Calculated properties

Formula, Space group, System, Theory, Result, experiment
TiRh5, Cmmm, at 10 GPa, WC, density of states within about 0.2 eV of the Fermi level 1.037 states/eV per atom, -
TiN, "P6_3/mmc, no. 194", atoms initially in the NiAs-type arrangement, r2SCAN, "density of states within about 0.2 eV of the Fermi level 0.380 states/eV per atom; mean Fermi velocity 4.528 10⁵ m/s; Drude plasma energy (mean over directions) 4.628 eV; Drude plasma energy (in the basal plane) 3.610 eV; Drude plasma energy (along c) 6.180 eV; resistivity times mean free path, ρλ (mean over directions) 11.15 10⁻¹⁶ Ω m²", TiN (Fm-3m): plasma energy 7 eV
Sn2GeSi5, P3m1, -, r²SCAN-L, density of states within about 0.2 eV of the Fermi level 0.052 states/eV per atom, -
Hf6NiGe2, "P-62m, no. 189", -0.5% uniaxial deformation along [0001], r2SCAN, "density of states within about 0.2 eV of the Fermi level 0.776 states/eV per atom; energy relative to the unstrained cell 0.186 meV/atom; uniaxial stress, positive in tension -0.535 GPa", -
MgLaAg2Cu2, "P-3m1, no. 164", in the MgLaAg2Zn2 lattice, HSE06, density of states within about 0.2 eV of the Fermi level 0.331 states/eV per atom, -
Mo3Ru2Ni, "P-6m2, no. 187", -, PBEsol, density of states within about 0.2 eV of the Fermi level 0.852 states/eV per atom; shear modulus (Hill average) 110.5 GPa; Young's modulus (Hill average) 293.4 GPa; elastic constant C11 421.7 GPa; elastic constant C12 242.6 GPa; elastic constant C13 178.8 GPa, -
CaLaRu2Sn2, "P4mm, no. 99", "+4.5% equibiaxial strain in (001), other strain components zero", PBEsol, "density of states within about 0.2 eV of the Fermi level 0.637 states/eV per atom; energy relative to the unstrained cell 56.40 meV/atom; mean in-plane stress, positive in tension 7.761 GPa", -
Rh4Ni, "I4/m, no. 87", -, LDA, density of states within about 0.2 eV of the Fermi level 1.440 states/eV per atom, -
LaSc2Cu, P4mm, on the lattice of LaY2Cu, PBEsol, density of states within about 0.2 eV of the Fermi level 1.797 states/eV per atom; mean Fermi velocity 1.680 10⁵ m/s, -
TaNi3, Pmmn, -, LDA, density of states within about 0.2 eV of the Fermi level 0.615 states/eV per atom, -
HfSn2, "I4/mmm, no. 139", in the NbSn2 lattice, HSE06, density of states within about 0.2 eV of the Fermi level 0.682 states/eV per atom; mean Fermi velocity 6.345 10⁵ m/s, -
CdZr2Au3, "P4/mmm, no. 123", -, LDA, density of states within about 0.2 eV of the Fermi level 0.708 states/eV per atom, -